Crystal; Case; Functional; Remark; Initial-state O 1s binding energy relative to the average for oxygen in the defect-free film [eV]; Initial-state O 1s core-level shift (CLS) from the same atom's binding energy in the pristine structure [eV]
InGaZnO₄ (amorphous); "O atom (bonded to 2 In and 1 Ga; 2.76 Å from the defect) at interstitial H (charge -1; as H on metal; nearest metals Zn at 1.7 Å, Ga at 1.9 Å, In at 3.0 Å, In at 3.3 Å and Zn at 3.4 Å)"; r2SCAN; "not checked against measurements; a learned potential made the glass; usually not the lowest form at this charge; without the cell's charged background, about 0.2 eV higher per unit of positive charge; with the core hole its sign may differ"; -0.26; -0.16